First-principles data

Crystal & Symmetry & Case & Theory & Result \\
\hline
Nb₂O₅ & P2₁2₁2₁ & at 300 kelvin & r2SCAN & 50% thermal conductivity accumulation frequency at 100 nm grain size 61 1/cm; 90% thermal conductivity accumulation frequency at 100 nm grain size 220 1/cm \\
Cs4Zn3F10 & Cmce & - & r2SCAN & phonon contribution to the Helmholtz free energy (T = 50 K) 34 meV per atom; phonon contribution to the Helmholtz free energy (T = 100 K) 29 meV per atom; phonon contribution to the Helmholtz free energy (T = 200 K) 9 meV per atom; phonon contribution to the Helmholtz free energy (T = 298 K) -22 meV per atom; phonon contribution to the Helmholtz free energy (T = 600 K) -157 meV per atom; phonon contribution to the Helmholtz free energy (T = 1000 K) -396 meV per atom \\
TiAsTe & Immm & - & r2SCAN & root-mean-square displacement of tellurium atoms along a at 298 K 0.073 Å; rms displacement of Te along the b axis at 298 K 0.069 Å; root-mean-square displacement of tellurium along the c axis at 298 K 0.069 Å \\
Au₂BaS₄Sn & I222 & at 600 kelvin & r2SCAN+rVV10 & phonon thermal conductivity along the a axis 0.86 W/mK; lattice thermal conductivity along the b axis 0.36 W/mK; lattice thermal conductivity κl in the c direction 0.63 W/mK \\